First-principles data

Y3AlS6 (Cmc2_1) by r²SCAN → longitudinal piezoelectric e constant maximised over direction 0.07 C/m2, largest longitudinal piezoelectric charge coefficient 1.2 pC/N, highest shear-mode piezoelectric charge coefficient 2.7 pC/N, magnitude of the piezoelectric charge constant under hydrostatic pressure 1.4 pC/N, maximum longitudinal g coefficient 10.5 mV m/N, (k_t²)_max 0.1 %